Crystal & Space group & Case & Theory & Remark & Result \\
\hline
OH-terminated α-cristobalite SiO2(101) with 4.9 single Si-OH groups per nm² & - & band of the O-H stretch of hydrogen-bonded OH bonded to Si (one mode per cell) at the reacting site after the step O-SiMe3* + MgCp2 → O-Mg(C5H5)* + Si(C5H5)Me3 (earlier: SiMe3(NMe2) binds at O-H and loses NMe2 as HNMe2), supercell cross-section 1.6 nm² & rev-vdW-DF2 & not checked against measurements; the product may have lower forms & infrared intensity (per cell, field normal to the surface) 3.7 km/mol \\
reaction 18/7 Mo5Si3(s) + MoH2Cp2(g) → 27/7 MoSi2(s) + 10 MoC(s) + 6 H2(g) & - & - & r2SCAN+rVV10//rev-vdW-DF2 & this method missed its lab check, putting depositions too far uphill & electronic reaction energy -2.57 eV; reaction free energy with each gas at 1 bar (200 °C) -6.07 eV; reaction free energy with each gas at 1 bar (300 °C) -6.51 eV; reaction free energy with each gas at 1 bar (400 °C) -6.99 eV \\
nickel monoaluminide & Pm-3m & Hf randomly substituted for Al, Al-site fraction 24%, overall site fraction 11.8/100, no phonons, direction-averaged & LDA + Kubo-Greenwood on PBEsol geometries & not fully relaxed & residual resistivity 75.9 μΩ cm; residual resistivity per defect concentration 6.4 μΩ cm per % of sites \\
amorphous Ga-Zn oxide (Ga:Zn = 2:1) & - & O atom (bonded to 3 Ga and 1 Zn; 2.91 Å from the defect) at interstitial H (charge -1; as a hydroxyl; nearest metals Ga at 2.4 Å, Ga at 2.6 Å, Ga at 2.8 Å, Ga at 2.9 Å and Ga at 3.1 Å) & r2SCAN & not checked against measurements; a learned potential made the glass; metals trap two of the electrons; without the cell's charged background, about 0.2 eV higher per unit of positive charge; with the core hole its sign may differ & initial-state O 1s binding-energy shift (relative to its element's mean in the defect-free film) 0.25 eV; initial-state O 1s binding-energy shift (relative to the same atom without the defect) 0.01 eV \\
ordered Hf0.5Zr0.5O2 & Pc & La(Hf)-Mg(Hf) complex, polar orthorhombic phase, Hf and Zr in alternate (001) planes, charge 0, spin 1/2, about C1 symmetry, nucleus: Zr with 7 O at 2.05 to 2.27 Å, 2.09 Å from the atom with the most spin & HSE06 & a lower, rearranged state exists; the isotropic part lacks core polarization & axial ⁹¹Zr hyperfine coupling b (A∥ = a + 2b) 0.48 MHz \\
one adsorbed Sn atom on an Rh(111) substrate & - & - & PBEsol & the same calculation in r2SCAN+rVV10 missed its lab check on metal adatoms & adsorption energy from the free atom (negative if bound) -5.014 eV \\
H diffusion along the Σ5 (001) twist grain boundary in fcc Ir & - & - & r2SCAN & this method missed its lab check & migration barrier of the interstitial H (along [310]) 0.48 eV; migration barrier of the interstitial H (along [-130]) 0.48 eV \\
gaseous TaO2H & - & name: hydridodioxotantalum & binary-encounter-Bethe (BEB) theory on G0W0 levels//ωB97X-D3(BJ) & not checked against measurements & peak total electron-impact ionization cross section 8.64 Å²; electron energy at the peak of the ionization cross section 82 eV \\
hydroxylated monoclinic ZrO2(-111), with 4.5 bridging OH per nm² & - & surface O atom (bonded to 3 Zr, and to Zr of the adsorbate; 0.8 Å below the adsorbate-free surface's top heavy atom) beside intact adsorbed Zr(NMe2)4, coverage 0.75 per nm² & HSE06 ΔSCF on r2SCAN+rVV10 geometries & its lab check passed, but had no case like this; a bond of the surface opens & core-level O 1s binding energy (from the vacuum level of the adsorbate-free surface, calibrated to one measured line) 534.63 eV; core-level O 1s binding-energy shift (relative to the substrate's own line) 0.00 eV \\
amorphous In-Ga oxide (In:Ga = 1:1) & - & Ga atom (bonded to 4 O; 2.41 Å from the defect) at interstitial H (charge +1; as a hydroxyl; nearest metals Ga at 2.3 Å, Ga at 2.4 Å, Ga at 2.7 Å, Ga at 2.8 Å and In at 2.9 Å) & r2SCAN & not checked against measurements; a learned potential made the glass; without the cell's charged background, about 0.2 eV higher per unit of positive charge; with the core hole its sign may differ & initial-state Ga 1s binding-energy shift (relative to its element's mean in the defect-free film) 0.20 eV; initial-state Ga 1s binding-energy shift (relative to the same atom without the defect) 0.62 eV \\
(100) face of Si0.5Ge0.5 with a dimer reconstruction of 2×1 periodicity and one chemisorbed chlorine per dimer atom & - & recoil ejection of SiCl from the surface, kick 25° from the outward normal at a random open azimuth to the group SiCl as a whole, which has 3 Si-Ge bonds to the surface and whose Si lies 2.03 Å below the highest atom, 1.22 nm² cell at 0 K, one trajectory after a recoil of 7.851 eV & r2SCAN molecular dynamics & - & force pulling the SiCl back (at 12.3 fs) 3.24 eV/Å; force pulling the SiCl back (at 26.2 fs) 3.94 eV/Å; force pulling the SiCl back (at 43.06 fs) 1.55 eV/Å; force pulling the SiCl back (at 63.68 fs) 0.67 eV/Å; force pulling the SiCl back (at 86.32 fs) 0.49 eV/Å; force pulling the SiCl back (at 109.57 fs) 0.49 eV/Å \\
anatase TiO2 with 1 B for Ti and 1 Ta for Ti in 16 formula units & - & lowest arrangement found, stress-free & LDA & the same calculation in r2SCAN+rVV10 missed its lab check; the rutile cell can't hold a distortion that may lower it; these methods wrongly put other TiO2 phases below rutile & energy relative to the rutile phase -9.9 meV per formula unit \\
HfF4(-111) & - & reaction Hf(NMe2)3* + F* → Hf vacancy + HfF(NMe2)3(g) at a top Hf atom (originally bonded to 6 F), 1.78 nm^2 surface supercell & HSE06-D3(BJ)//r2SCAN+rVV10 & not checked against measurements; a state may be metastable & desorption energy of the etch product 3.40 eV \\
α-In2Se3-type Ga2Te3 bilayer with AcBbA BcCaB stacking and the fourfold-coordinated cations of both layers next to the interface & - & site letters run upward through the stack, cations lowercase and anions uppercase & optB86b-vdW & not checked against measurements; rough, as the gap is nearly or fully closed; a layer's own planes slip at some shifts, so it may keep its form only by symmetry & valence band maximum relative to the vacuum above -5.223 eV; conduction band minimum relative to the vacuum above -5.139 eV \\
magnesium difluoride & P42/mnm & rutile structure, shear on the (010) plane in the [001] direction, remaining stresses relaxed to zero & RPBE & - & true shear stress (at 21% shear strain) 8.73 GPa; true shear stress (at 24.5% shear strain) 9.72 GPa; true shear stress (at 28% shear strain) 10.5 GPa; true shear stress (at 31.5% shear strain) 11.1 GPa; true shear stress (at 33.3% shear strain) 11.2 GPa; true shear stress (at 35% shear strain) 11.1 GPa \\
shorted metal-ferroelectric-metal structure of Pca2_1 Hf0.5Zr0.5O2(001) with W(110) as top and bottom electrodes & - & thickness 8 cation planes, ordered alloy, bcc W electrodes strained onto the film, abrupt single-domain, P with respect to cubic fluorite, polarized bottom→top, an extra O atom sitting between cation planes 6 and 7 counted from the bottom, one per 79 Å², no net cell charge, planes counted from the interface the polarization points away from & r2SCAN+rVV10 & not checked against measurements; the added atom left the layer that it was put in & defect-induced band shift relative to the Fermi level in cation plane 7 0.22 eV; defect-induced band shift relative to the Fermi level in cation plane 8 -0.11 eV \\